Calculated properties

Rh2ScSi2 (100) in I4/mmm, No. 139, 5.9 Å film; BLYP (remark: doubtful: it includes the strain energy of another functional's geometry); specific surface energy: 1.39 J/m^2
Ni4Ta5P4 in P-1, No. 2, neutral tantalum vacancy (VTa) (11-fold site), 26-atom cell, from the pure elements; DFT (r2SCAN); E_f: 2.14 eV
ZnCN2 in C2, No. 5, selenium substitutional on nitrogen (SeN), 1 in 16; DFT (LDA); total magnetic moment per cell: 1 μ_B; maximum local spin moment: 0.234 μ_B
Cr5Ge3C in P63/mcm, No. 193, cobalt substitutional on chromium (CoCr) (8-fold site), 1 in 20; SevenNet-l3i5 (machine-learned potential); substitution energy: -0.46 eV
Zn4Ni2ScY5 in C2/m, No. 12; DFT (r2SCAN); crystallographic density D_x: 5.801 g/cm³; mean nearest-neighbour (NN) spacing: 2.911 angstrom; lattice constant a: 9.918 angstrom; b: 6.932 angstrom; c lattice constant: 7.642 angstrom; angle between the a and c axes of the conventional cell: 108.9 degrees
BiLuO4 in C2/c, No. 15, nitrogen substitutional on oxygen (NO) (3-fold site), 1 in 16; DFT (r2SCAN) (remark: doubtful: the result may have an error that comes from the set-up or the analysis); computed largest E_g near the Fermi energy: 0.564 eV
Al4AgNiCo2 (100) in Cmmm, No. 65, 9.1 Å film; hybrid DFT (HSE06); computed energy gap: 0.00 eV
ZrHf5C3N3 in P3m1, No. 156, neutral hafnium vacancy (VHf) (site 1 of 5), 36-atom cell; HSEsol; density of states within about 0.4 eV of the Fermi energy: 0.162 states/eV per atom
CuAgF3 (001) in Pnma, No. 62, 8.3 Å film; PBEsol+DMFT (remark: doubtful: the run may have ended in a false, metastable or unconverged electronic or spin state); computed energy gap: 2.73 eV
Ti2Mo2HfS5Se5 in Cm, No. 8; rVV10 (remark: doubtful: the cell and its end members may not have kept one structure); excess enthalpy over a mechanical mixture of Cm Hf3Ti2S5Se5 and Cm Mo3Ti2S5Se5: 57.16 meV/atom
NiCaSb2 in P4/nmm, No. 129; DFT (LDA); density of states within about 0.4 eV of the Fermi energy: 0.584 states/eV per atom
defect chalcopyrite CdAl2S4 in I-4, Si substituting for Al (site 2 of 2), 1 in 10; DFT (r2SCAN); lattice constant a: 5.678 angstrom; c lattice constant: 9.926 angstrom; avg. dopant–NN distance (4 neighbors): 2.180 angstrom; atomic volume change ΔΩ/Ω_0: 0.622 %
Pd9Ti2Y in P4/mmm, No. 123, platinum substitutional on palladium (PtPd) (site 4 of 4), 1 in 18; optB88-vdW (remark: doubtful: it includes the strain energy of another functional's geometry); substitution energy: -0.34 eV
Al2AgMgSr in Imm2, No. 44; DFT (PBEsol); bulk modulus B_0: 54 GPa
InV3C2 in P63/mmc, No. 194, neutral antisite indium on the vanadium sublattice (In_V) (3-fold site), 48-atom cell, from the pure elements; hybrid DFT (HSE06) (remark: doubtful: it includes the strain energy of another functional's geometry); E_f: 3.56 eV
CaC2-type BaO2, silicon substitutional on oxygen (SiO), 1 in 16; GW (G0W0 from r²SCAN) (remark: doubtful); computed largest E_g near the Fermi energy: 2.056 eV
Pd3IrAs8 (0001) in R-3, No. 148, 3.5 Å film; hybrid DFT (HSE06); density of states within about 0.2 eV of the Fermi energy: 0.367 states/eV per atom
Pd4Ru4Sb3As in P-43m, No. 215; r²SCAN+SOC; volume: 17.8 Å^3/atom
TaVO4 in I-4m2, No. 119, nickel substitutional on vanadium (Ni_V), 1 in 5; DFT (r2SCAN); density of states within about 0.4 eV of the Fermi energy: 0.153 states/eV per atom; electron spin polarization in an energy window around E_F: 93.27 %; total magnetic moment per cell: 9 μ_B
Ni9SiSb2 in P4/mmm, No. 123, neutral antisite antimony on the silicon sublattice (SbSi), 48-atom cell; DFT (PBEsol); density of states within about 0.4 eV of the Fermi energy: 0.691 states/eV per atom
Cd2PbTe3 in P1, No. 1, neutral antisite lead on the cadmium sublattice (PbCd) (site 1 of 4), 36-atom cell, from the pure elements; DFT (r2SCAN); E_f: 0.58 eV
In2Sc2Y3N7 in Imm2, No. 44; DFT (PBEsol); computed largest E_g near the Fermi energy: 0.686 eV; computed gap between the highest occupied and lowest unoccupied levels: 0.686 eV
OsNaO3 (100) in Pnma, No. 62, 10.7 Å film; TASK; density of states within about 0.4 eV of the Fermi energy: 0.340 states/eV per atom
NiAgCu5 in R3m; MACE-MPA-0 (machine-learned potential); Hill shear modulus: 46.85 GPa; E_Hill: 125.3 GPa; elastic modulus C11: 215.7 GPa; elastic modulus C12: 101.5 GPa; elastic modulus C13: 77.27 GPa; elastic modulus C33: 216.5 GPa